formula	space group	system	method	remark	¹⁴N NQCC [MHz]
wurtzite AlN	P63mc	Mg on Al's site next to Zn on Al's site, charge -1, spin 1/2, about Cs symmetry, nucleus: N with 4 Al at 1.88 to 1.90 Å, 2.95 Å from the atom with the most spin, mean of 2 alike	PBEsol on HSE06 geometries	the sign means little, as η is near 1	0.15